DD-PBE0 on HSE06 geometries run on 4H-silicon carbide, C self-interstitial paired with a substitutional Al impurity at the Si site (C_i–Al_Si), 4H polytype, charge 0, spin 1/2, on the quasi-cubic site of Si, about Cs symmetry, nucleus: C with 1 C at 1.28 Å, 2 Si at 1.80 to 1.98 Å and 1 Al at 2.17 Å, part of the defect and with the most spin, mean of 2 alike finished: carbon-13 contact hyperfine coupling = 85.2 MHz, b(¹³C) (where A∥ = a + 2b) = 27.7 MHz, spin density integrated over the atom's Voronoi cell = 0.282 electrons